DFT results

3C-CSi (F-43m), silicon monovacancy (V_Si), +2 charge state, 1 × 10²⁰ defects per cm³, at 300 K within the relaxation time approximation, excluding scattering by free carriers
functional: r2SCAN + T-matrix and Boltzmann transport
remark: this method missed its lab check on dopants that give free carriers; the defect's scattering is probably a little low; may not be converged in the phonon mesh; the change in the bonds probably reaches beyond the atoms calculated; rough, as its electronic state depends on the k-points; a lower structure may have been missed; this charge state may not be the stable one
upper cutoff frequency for 50% of the cumulative phonon thermal conductivity: 1.9 THz
phonon mean free path (MFP) at which cumulative κ reaches 50% of the total: 2500 nm

zinc-blende InP (F-43m), interstitial magnesium atom (Mg_i), +2 charge state, 1 × 10²⁰ defects per cm³, at 300 K within the relaxation time approximation, excluding scattering by free carriers
functional: HSE06 (partly with r2SCAN force constants) + T-matrix and Boltzmann transport
remark: the same calculation in r2SCAN missed its lab check on dopants that give free carriers; the defect's scattering is probably a little low
upper cutoff frequency for 50% of the cumulative phonon thermal conductivity: 1.2 THz
phonon mean free path (MFP) at which cumulative κ reaches 50% of the total: 750 nm

diamond cubic Si, interstitial platinum atom (Pt_i), defect charge q = 0, n_def = 1 × 10^20 cm^-3, T = 300 K, RTA solution
functional: HSE06 (partly with r2SCAN force constants) + T-matrix and Boltzmann transport
remark: the same calculation in r2SCAN missed its lab check; from a small supercell, whose images affect the defect strongly; rough, as an atom is too loosely held to be harmonic
upper cutoff frequency for 50% of the cumulative phonon thermal conductivity: 2.9 THz
phonon mean free path (MFP) at which cumulative κ reaches 50% of the total: 120 nm

α-Ga2O3 (R-3c), interstitial Li, charge +1, no free-carrier scattering, 1e20 defects/cm³, 300 K, relaxation-time approximation
functional: HSE06 (partly with r2SCAN force constants) + T-matrix and Boltzmann transport
remark: the same calculation in r2SCAN missed its lab check on dopants that give free carriers; the defect's scattering is probably a little low
upper cutoff frequency for 50% of the cumulative phonon thermal conductivity: 2.5 THz
phonon mean free path (MFP) at which cumulative κ reaches 50% of the total: 61 nm

bixbyite In2O3, nickel-on-indium substitution (Ni_In), S6 site of the In sublattice, net charge +1, 1x10^20 defects per cm^3, RTA solution at 300 K, ignoring scattering by free electrons and holes
functional: PBEsol (partly with r2SCAN force constants) + T-matrix and Boltzmann transport
remark: the same calculation in r2SCAN missed its lab check on dopants that give free carriers; the defect's scattering is probably a little low; the change in the bonds probably reaches beyond the atoms calculated
upper cutoff frequency for 50% of the cumulative phonon thermal conductivity: 1.5 THz
phonon mean free path (MFP) at which cumulative κ reaches 50% of the total: 120 nm

zinc-blende AsGa, gold-on-gallium substitution (Au_Ga), -2 charge state, 1 × 10²⁰ defects per cm³, at 300 K within the relaxation time approximation, excluding scattering by free carriers
functional: PBEsol (partly with r2SCAN force constants) + T-matrix and Boltzmann transport
remark: the same calculation in r2SCAN missed its lab check on dopants that give free carriers; the defect's scattering is probably a little low; from a small supercell, whose images affect the defect strongly
upper cutoff frequency for 50% of the cumulative phonon thermal conductivity: 1.8 THz
phonon mean free path (MFP) at which cumulative κ reaches 50% of the total: 85 nm

GaInO4Zn (R3m), beryllium-on-zinc substitution (Be_Zn), single-mode relaxation time approximation, ordered lattice, neutral defects, n_def = 1e20 cm⁻³, T = 300 K
functional: r2SCAN + T-matrix and Boltzmann transport
remark: this method missed its lab check; the real, disordered material conducts heat much less well
upper cutoff frequency for 50% of the cumulative phonon thermal conductivity: 1.6 THz
phonon mean free path (MFP) at which cumulative κ reaches 50% of the total: 220 nm

zinc-blende GeSi, zirconium-on-germanium substitution (Zr_Ge), 300 K, relaxation time approx., ordered approximant, 1e20 defects/cc, charge state 0, Zr in its relaxed off-site position
functional: PBEsol (partly with r2SCAN force constants) + T-matrix and Boltzmann transport
remark: the same calculation in r2SCAN missed its lab check; from a small supercell, whose images affect the defect strongly; the real, disordered material conducts heat much less well
upper cutoff frequency for 50% of the cumulative phonon thermal conductivity: 1.2 THz
phonon mean free path (MFP) at which cumulative κ reaches 50% of the total: 910 nm